Computed values

Mg2CdF6 [No. 162] by HSE06 → calculated band-gap energy 7.26 eV
LaNi3Zn2 [No. 191] by PBEsol → E_form -0.35 eV per atom
ThPb3 (1 0 0) surface [No. 221] by PBE → specific surface energy 0.55 J m-2
Sn incorporated into Al48N48 by HSE (32% exact exchange) → formation energy relative to the unstrained binary compounds 0 meV per cation
LaNi2As2 [I4/mmm], (103) surface, no spin by r2SCAN → work function φ 3.73 eV
La3WO6Cl3 [P63/m] by r2SCAN → D_calc 6.34 g cm⁻³, energy relative to competing phases -38 meV atom⁻¹, cohesive energy 6.35 eV per atom
CsCu4Au4 (0 0 1) surface [No. 123] by PBE → work function φ 1.27 eV
rock-salt zinc(II) oxide by r2SCAN → hydrogenic donor binding energy 5.70 meV, effective donor Bohr radius aD 51.3 angstrom, ε_static (point-charge screening) 24.9
AcPdSi3 [I4mm], (112) surface by r2SCAN → specific surface energy 1.08 J m-2
LuOs2As2 [No. 139] by r2SCAN+rVV10 → D_calc 13.63 g cm⁻³, energy relative to competing phases 423 meV atom⁻¹, cohesive energy 5.93 eV per atom, total density of states (TDOS) at EF 0.25 per eV per atom
Al4AsSb3/InSb heterostructure with an anion-first interface and −1% strain in InSb by PBEsol → strain magnitude in the barrier 6.90 %
Ir2BeAlSi [No. 107] by a learned potential, on a structure that the potential relaxed and DFT didn't → equilibrium volume V0 from ML force field relaxation only (no DFT relaxation) 12.30 Å^3/atom, ΔEf with both energy and relaxation from an ML potential instead of DFT -0.675 eV per atom, ML-potential decomposition energy (negative if stable, structure relaxed by the potential and not by DFT) 80 meV atom⁻¹
BaNiP [Pnma], compare: structure by PBEsol against the same structure → PBEsol total energy minus that of the lower structure in the attempt's report 60 meV atom⁻¹
Cu3PS4 (copper(I) tetrathiophosphate) [No. 121] by the study of doping limits (r2SCAN+rVV10, against HSE06's band edges) → p-type dopability limit above the valence band edge -1.04 eV, EC − EF at the n-type doping limit 0.49 eV
PdZr2SnTe2 [P-4m2] by r2SCAN → D_calc 8.00 g cm⁻³, energy relative to competing phases 172 meV atom⁻¹, cohesive energy 4.67 eV per atom, total density of states (TDOS) at EF 0.51 per eV per atom
TaC on 2.5 nm HfO2 and 0.5 nm SiO2, oxygen plane with 3 N, contact plane with 4 Nb by VASP (PBE) → Vth 0.151 V, log₁₀ of the gate dielectric leakage -5.18 A/cm², effective work function 4.36 eV